First-principles data

According to r2SCAN with HSE06 band edges, ZnO (10-10) contacted by TiB2 (remark: this method failed its lab check) has an E_c − E_F at the interface of 0.00 eV and an E_F − E_v at the interface of 2.50 eV.
At the r2SCAN+rVV10 with HSE06 band edges level, hexagonal GaN (11-20) with a PrMg (110) overlayer (remark: this method failed a lab check: a barrier's change between two metals on one substrate; 4f levels left out) shows an E_c − E_F at the interface of 1.14 eV and an E_F − E_v at the interface of 2.06 eV.